In3Ga (space group Pm-3m)
functional: DFT-PBEsol
remark: without LO-TO splitting
top optical phonon: 125 cm⁻¹

D022 VNi3 (space group I4/mmm), +0.75% biaxial strain in the (001) plane
functional: MEAM (force field)
remark: without LO-TO splitting
top optical phonon: 420 cm⁻¹

VPtSSe3 (space group Pm)
functional: rVV10
remark: without LO-TO splitting
top optical phonon: 402 cm⁻¹

PdPt7Si4 (space group I-42m)
functional: PET-OMat-S (machine-learned potential)
remark: without LO-TO splitting
top optical phonon: 411 cm⁻¹

In2CuSrGe (space group I4mm)
functional: DFT-r2SCAN
remark: without LO-TO splitting
top optical phonon: 219 cm⁻¹

Ba2SrCdS4 (space group P2/m)
functional: DFT-r2SCAN
remark: without LO-TO splitting
top optical phonon: 261 cm⁻¹

Au2HgPbTe4 (space group I-42m), on the lattice of Au2HgGeTe4
functional: MACE-MPA-0 (machine-learned potential)
remark: without LO-TO splitting
top optical phonon: 150 cm⁻¹

GaAlNP (space group P3m1), on the lattice of GaAlNAs
functional: DFT-PBEsol
remark: without LO-TO splitting
top optical phonon: 657 cm⁻¹

CaHfO3 (space group R-3)
functional: DFT-PBEsol
remark: without LO-TO splitting
top optical phonon: 663 cm⁻¹

SnGaKS4 (space group I-4), -0.75% biaxial strain in the (001) plane
functional: DFT-PBEsol
remark: without LO-TO splitting
top optical phonon: 362 cm⁻¹

HfZrCB (space group P4/mmm)
functional: PET-OMAD-S (machine-learned potential)
remark: without LO-TO splitting
top optical phonon: 604 cm⁻¹

Sr2Ca2Ru4SiGe3 (space group I4mm), +1.6% biaxial strain in the (001) plane
functional: DFT-r2SCAN
remark: without LO-TO splitting
top optical phonon: 353 cm⁻¹